First-principles data

formula  symmetry  functional  remark  largest local moment [Bohr magnetons]  magnetization [T]  absolute value of the spin polarization at E$_{F}$ [%]  E(lowest non-FM order) − E(FM) [meV per magnetic atom]
TiMnAs  No. 62  r2SCAN  -  2.83  0.55  49  59
BaScCo3  P3m1  r2SCAN  the magnetic order is undecided  1.91  0.38  46  1
cubic BaVO$_{3}$  -  r2SCAN  -  0.87  0.19  100  13
Zr$_{4}$CoPd$_{4}$Pb$_{4}$  No. 215  r2SCAN  -  1.84  0.00  0.00  -11